DFT results

formula & theory & undoped Seebeck coefficient (300 K) [μV/K] & undoped Seebeck coefficient (600 K) [μV/K] & undoped Seebeck coefficient (900 K) [μV/K] \\
\hline
rocksalt germanium(II) selenide & HSE06 + SOC & 146 & 87 & 59 \\